DFT results

AlSiTe3 in P-31m; r²SCAN+D4; volume 29.4 Å³/atom
MnSc2O4 in Fd-3m; r²SCAN+U; computed VBM–CBM gap 3.50 eV
Sc3SiS2 in P-3m1; DFT (r2SCAN); theoretical density 3.35 g/cm³; signed distance to the hull of all other phases (positive above) 61 meV atom⁻¹; atomization energy per atom 5.43 eV/atom; density of states at the Fermi level 0.33 per eV per atom
Gd3NCl6 in P-1; r²SCAN+U, at the ground state's structure; estimated EC − E_5d(Ce³⁺) 0.41 eV